r²SCAN+rVV10 gives the reaction In-O + CH3OH → In-OCH3 + H-O of one molecule with one In-O bond in a-In$_{2}$O$_{3}$ (at one 2.16 Å bond picked as typical, with the attacked In bonded to 6 O, and the leaving O to 4 In at angles of 100°, 110° and 127° to the bond, in the product) (remark: a learned potential made the glass; other bonds change too; the molecule falls apart with no barrier) a Bader atomic charge Q of the attacked indium centre of 1.95 e, a net atomic charge of the leaving O from Bader analysis of -1.32 e, an AIM charge on the oxygen atom from the reactant molecule of -1.22 e and a q$_{Bader}$(transferred H) of 0.63 e.